Simulation summary

## a-HfO2 (6.7 OH/nm²), reaction O-[C3H9Si]* + InCp → O-In* + [C3H9Si]C5H5 (InCp = (cyclopentadienyl)indium) at a full inhibitor layer of (dimethylamino)trimethylsilane (bound by SiMe3(NMe2) + H* → SiC3H9* + C2H7N; 2.5 per nm²), surface cell area 1.19 nm², p = 10 Pa
transition-state theory on ωB97M-V//r²SCAN+rVV10 results
remark: not checked against measurements; a higher saddle may lie on the way; from a constrained structure, not a true saddle; one patch of a glass that a learned potential made; with estimated vibrations
decadic logarithm of the rate coefficient in s⁻¹ for reaction out of the adsorbed state at 250 °C: -12.7